DFT results

Within HSE06 hybrid DFT, SrCu(TeO₃)₂ (No. 15) is found to have a sizes of the largest moments within atomic spheres (Cu) of 0.72 μB.
Ba₄InTe₅ (No. 79) was studied in HSE06 hybrid DFT, where its sizes of the largest moments within atomic spheres (In) equals 0.21 μB.
SrUO3 (Pnma) was studied in HSE06 hybrid DFT, where its sizes of the largest moments within atomic spheres (U) equals 1.66 μB.
LaTaAsO (No. 129) was studied in HSE06 hybrid DFT, where its sizes of the largest moments within atomic spheres (Ta) equals 0.11 μB.